* CuF₂ in P4₂/mnm: HSE06 (remark: not the ground state) magnetization M 0.00 μ_B/atom
* Ni2GeO4 in Fd-3m, +1.5% uniaxial strain along [110]: PBEsol+U magnetization M 0.57 μ_B/atom
* Fe5Co2Pt in R3m: MVS magnetization M 2.33 μ_B/atom
* AgNi2VS4 in P-42m, +2% biaxial strain in the (001) plane, other dimensions held: r2SCAN magnetization M 0.25 μ_B/atom
* VGaO₃ in P6₃/mmc: r2SCAN magnetization M 0.40 μ_B/atom
* Fe₅In in Cmmm: PBEsol magnetization M 1.94 μ_B/atom
* Fe₂AlGe in Pmmm, P4/mmm ordering, 33% unlike pairs: PBEsol magnetization M 0.02 μ_B/atom
* CrRePt₆ in P4/mmm: rMS-RPBEl magnetization M 0.54 μ_B/atom
* MnPdP in Pmmn, magnetic ordering: 90° spiral: LDA magnetization M 0.00 μ_B/atom
* FeAgO4 in I-4, +0.8% biaxial strain in the (100) plane: HSE06 magnetization M 0.17 μ_B/atom
* CoPtNi₄ in Pm: r2SCAN magnetization M 0.89 μ_B/atom
* Sr₂MnWO₆ in P2₁/c, (100) biaxial strain, ε = +2.4%: r2SCAN (remark: not the ground state) magnetization M 0.50 μ_B/atom
* MnNF in Pmn2₁: HSE06 magnetization M 0.00 μ_B/atom
* TiVCr₂N₄ in Pmm2, pressurized to 4.5 GPa: mBEEF (remark: doubtful) magnetization M 0.38 μ_B/atom
* Ca₂Co₂N₃ in C2/m: MVS magnetization M 0.67 μ_B/atom
* FeCoSi in P3m1: PBEsol magnetization M 0.94 μ_B/atom
* Ba2MnO3 in P-3m1: HSE03 magnetization M 0.83 μ_B/atom
* Co₅Fe in Cmmm, keeping the Cu₅Fe lattice: PBEsol magnetization M 1.82 μ_B/atom
* URuGa in P6̄2m: mBEEF magnetization M 0.63 μ_B/atom
* Ni₂CoSn in F4̄3m: MS1 magnetization M 0.51 μ_B/atom
* FeGa in Pm-3m, on the lattice of AgGa: rSCAN magnetization M 1.50 μ_B/atom
* ScMn₃Pd₁₂ in P4/mmm: rMS-RPBEl magnetization M 0.89 μ_B/atom
* Mg₆MnO₈ in Fm3̄m, -1% [001] uniaxial strain: HSE06 magnetization M 0.20 μ_B/atom
* Ti in Pm-3n: PBEsol magnetization M 0.36 μ_B/atom